| formula | symmetry | system | functional | result | lab value |
|---|---|---|---|---|---|
| CsRbSi4O9 | P63 | - | r²SCAN | STH binding energy 0.68 eV; position of the hole polaron level relative to the valence band edge 2.14 eV | - |
| Ca$_{3}$Fe$_{2}$Hf$_{2}$SiO$_{12}$ | I4$_{1}$/acd | - | r2SCAN+U | formation energy -3.15 eV per atom | - |
| Y2Sn2Se5 | P-3m1 | - | r2SCAN+rVV10 | net spin moment 0.00 μB per atom | - |
| CaNi$_{4}$B (10$\bar{1}$0) | P6/mmm | - | GGA-PBEsol | surface formation energy 1.94 J/m^2 | - |
| Rb$_{3}$HTe (110) | Pm$\bar{3}$m | - | band alignment in G0W0 (on r2SCAN's bands) | IP (G0W0, most stable surface) 3.77 eV; electron affinity χ at the G_0W_0 level -0.95 eV | - |
| PdIn16Ge7S32 | C2/m | - | r2SCANh | formation energy -0.56 eV per atom | - |
| Rb$_{2}$Mg$_{5}$B$_{4}$N$_{8}$ | C2/c | - | r²SCAN | K$_{0}$ 53 GPa | - |
| Zr$_{7}$RhCdIn | P4/mmm | - | GGA-PBEsol | net spin moment 0.00 μB per atom | - |
| Ba4SrAs4 | Cmce | - | r²SCAN | G-modulus 20 GPa; E 51 GPa | - |
| Sc$_{2}$Co$_{5}$NiB | I4mm | - | r²SCAN | lowest energy among non-FM spin configurations, referenced to FM 25 meV per magnetic atom | - |
| Ti$_{4}$C$_{2}$O (201) | C2/m | - | r²SCAN | surface formation energy 1.92 J/m^2 | - |
| ZnGaAlGeN$_{4}$ (10$\bar{2}$) | P2$_{1}$ | - | r²SCAN | surface formation energy 1.91 J/m^2 | - |
| K2Ba2Ni3TeO12 | P-3m1 | - | r2SCAN+U | G-modulus 22 GPa; E 59 GPa | - |
| HgCd$_{2}$Te$_{2}$Se (010) | Cmc2$_{1}$ | - | r2SCAN+rVV10 | surface formation energy 0.30 J/m^2 | - |
| Ni3Sn2Sb | Cmcm | - | r²SCAN | formation energy -0.24 eV per atom | - |
| Ti$_{7}$Pt$_{8}$ZnSi$_{8}$ | F$\bar{4}$3m | - | r²SCAN | density 8.98 g/cm³; signed distance to the hull of all other phases (positive above) 64 meV atom⁻¹; cohesion energy 5.81 eV per atom; density of states at the Fermi level 0.62 per eV per atom | - |
| Cu$_{3}$As (copper(I) arsenide) | P6$_{3}$/mmc | (0001) surface plane | r2SCAN+rVV10 | surface formation energy 1.11 J/m^2 | - |
| Fe$_{2}$TiO$_{4}$ (ferrous orthotitanate) | C2/m | - | r2SCAN+U | largest atomic magnetic moment 3.48 Bohr magnetons; saturation magnetic polarisation J$_{s}$ 1.20 T; lowest energy among non-FM spin configurations, referenced to FM 1 meV per magnetic atom | Fe2TiO4 (phase not stated): ordered moment = 4.2 μB (for Fe, 4.2 K); Fe2TiO4 (ulvöspinel, Fd-3m): saturation moment per atom = 0.029 μB (in a saturating field, approximate; weak net moment of a nominal antiferromagnet) |
| YBiTeO$_{6}$ | P2$_{1}$2$_{1}$2$_{1}$ | - | HSE | calculated band gap E$_{g}$ 4.40 eV | - |
| CaYGaGeO6 | Pm | interstitial H | the study of a defect in HSE06 (on r2SCAN+rVV10's structures) | HSE06 donor level of H$_{i}$ below the conduction band minimum 0.24 eV; acceptor transition level of the defect above the valence band maximum (HSE06) 4.90 eV; distance of the deepest charge transition level from the closer band edge, calculated with HSE06 0.24 eV | - |
| La$_{3}$IrO$_{6}$ | R$\bar{3}$ | - | HSE | calculated band gap E$_{g}$ 3.40 eV | - |
| Cu$_{3}$Al$_{2}$W$_{2}$O$_{12}$ (111) | Pn$\bar{3}$ | - | r2SCAN+U | surface formation energy 1.57 J/m^2 | - |
| ScMoO3 | R-3 | - | r2SCAN+U | G-modulus 72 GPa; E 193 GPa | - |
| Ba$_{2}$CaCu$_{2}$Si$_{2}$ | R$\bar{3}$m | - | r2SCAN+rVV10 | formation energy -0.36 eV per atom | - |